Calculated properties

crystal	space group	theory	net magnetization [μB per atom]
cubic SrIrSi	No. 198	r2SCAN	0.0